Task: estimate the DFT-PBE result for CSi$_{3}$ (space group P3m1, #156).
Answer: density of states within about 0.2 eV of the Fermi level 0.213 states/eV per atom and mean Fermi velocity 4.971 10⁵ m/s

Q: What does GFN1-xTB (tight binding) give for NbPtS$_{2}$Se$_{2}$ (space group P3m1, #156) (remark: doubtful: it relaxed to a cell whose proportions differ from the given one's by over 8%)?
A: The density of states within about 0.2 eV of the Fermi level is 1.393 states/eV per atom.

Task: estimate the DFT (r2SCAN) result for mercury (space group P6/mmm, #191) (-0.8% uniaxial deformation along [0001]) (remark: doubtful).
Answer: density of states within about 0.2 eV of the Fermi level 0.148 states/eV per atom

Q: What does DFT (LDA) give for W$_{3}$CrCN$_{3}$ (space group P3m1, #156)?
A: The density of states within about 0.2 eV of the Fermi level is 0.472 states/eV per atom.

Q: What does DFT-PBEsol give for PbSn (space group P63/mmc)?
A: The density of states within about 0.2 eV of the Fermi level is 0.541 states/eV per atom and the mean Fermi velocity is 9.459 10⁵ m/s.

Task: estimate the DFT-PBE result for NiPtCoFe (space group Pmmm, #47).
Answer: density of states within about 0.2 eV of the Fermi level 0.686 states/eV per atom, mean Fermi velocity 3.797 10⁵ m/s, spin polarisation near the Fermi level -39.63 % and largest spin moment on one atom 2.844 μB

Task: estimate the rSCAN result for NbTa$_{2}$P$_{3}$ (space group P$\bar{3}$m1, #164).
Answer: density of states within about 0.2 eV of the Fermi level 0.583 states/eV per atom

Q: What does PW91 give for nickel monosilicide (space group F$\bar{4}$3m, #216)?
A: The density of states within about 0.2 eV of the Fermi level is 0.474 states/eV per atom and the mean Fermi velocity is 8.522 10⁵ m/s.

Task: estimate the WC result for Al$_{5}$Ni$_{2}$CoPt$_{2}$ (space group C2/m, #12) (+1.6% uniaxial deformation along [010]).
Answer: density of states within about 0.2 eV of the Fermi level 0.431 states/eV per atom

Task: estimate the revPBE result for ordered Zr$_{0.5}$Ti$_{0.5}$Si (space group Pmmm, #47).
Answer: density of states within about 0.2 eV of the Fermi level 0.518 states/eV per atom and mean Fermi velocity 4.427 10⁵ m/s

Task: estimate the r²SCAN+rVV10 result for GaNaS$_{2}$ (space group P$\bar{6}$m2, #187).
Answer: density of states within about 0.2 eV of the Fermi level 0.594 states/eV per atom

Task: estimate the WC result for Pt$_{4}$SiPb$_{3}$ (space group Pm, #6).
Answer: density of states within about 0.2 eV of the Fermi level 0.385 states/eV per atom

Q: What does DFT-PBEsol give for CuNi (space group P$\bar{3}$m1, #164)?
A: The density of states within about 0.2 eV of the Fermi level is 1.127 states/eV per atom, the mean Fermi velocity is 2.613 10⁵ m/s, the spin polarisation near the Fermi level is -61.80 %, the largest spin moment on one atom is 0.420 μB, the Drude plasma energy (mean over directions) is 5.462 eV and the Drude plasma energy (in the basal plane) is 5.774 eV.

Task: estimate the DFT-PBE result for Ru$_{3}$Mo$_{2}$ (space group P$\bar{3}$m1, #164).
Answer: density of states within about 0.2 eV of the Fermi level 1.008 states/eV per atom

Q: What does DFT (r2SCAN) give for an isolated sheet of ReMoWS$_{6}$?
A: The density of states within about 0.2 eV of the Fermi level is 0.427 states/eV per atom.

Q: What does DFT-PBEsol give for ordered Ga$_{0.125}$Al$_{0.875}$ (space group P4/mmm, #123) (remark: doubtful)?
A: The density of states within about 0.2 eV of the Fermi level is 0.372 states/eV per atom.

Q: What does rev-vdW-DF2 give for L12 FeNi$_{3}$ (space group Pm$\bar{3}$m, #221) (+2% isotropic strain within the (001) plane)?
A: The density of states within about 0.2 eV of the Fermi level is 0.809 states/eV per atom, the spin polarisation near the Fermi level is -61.76 %, the largest spin moment on one atom is 2.849 μB, the energy relative to the unstrained cell is 6.729 meV/atom and the mean in-plane stress, positive in tension is 4.624 GPa.
In experiments on unstrained FeNi3 (Cu3Au type (L1_2), Pm-3m), the ordered moment is 2.97 μB (for Fe, 298 K, neutron diffraction and magnetization).

Q: What does DFT-PBEsol give for SbTe$_{4}$ (space group P4/mcc, #124) ((001) in-plane biaxial strain of +2.4%, no out-of-plane cell relaxation) (remark: doubtful)?
A: The density of states within about 0.2 eV of the Fermi level is 0.483 states/eV per atom and the energy relative to the unstrained cell is 14.97 meV/atom.

Task: estimate the DFT (r2SCAN) result for Sn$_{2}$CGe (space group P3m1, #156).
Answer: density of states within about 0.2 eV of the Fermi level 0.181 states/eV per atom and mean Fermi velocity 3.942 10⁵ m/s

Q: What does WC give for NiBaS$_{2}$ (space group P4/nmm, #129) (-1% uniaxial deformation along [001])?
A: The density of states within about 0.2 eV of the Fermi level is 0.478 states/eV per atom, the energy relative to the unstrained cell is 0.810 meV/atom and the uniaxial stress, positive in tension is -1.288 GPa.

Task: estimate the DFT-PBEsol result for ordered Sn$_{0.5}$Si$_{1.5}$GeC (space group P3m1, #156).
Answer: density of states within about 0.2 eV of the Fermi level 0.133 states/eV per atom

Task: estimate the WC result for InCuAg$_{2}$Au (space group R3m, #160).
Answer: density of states within about 0.2 eV of the Fermi level 0.292 states/eV per atom

Task: estimate the DFT (r2SCAN) result for YLuSbBi (space group R3m, #160).
Answer: density of states within about 0.2 eV of the Fermi level 0.116 states/eV per atom

Task: estimate the DFT-PBEsol result for CrW$_{2}$Ta$_{2}$Mn (space group C2/m, #12).
Answer: density of states within about 0.2 eV of the Fermi level 1.200 states/eV per atom, spin polarisation near the Fermi level 18.66 % and largest spin moment on one atom 0.614 μB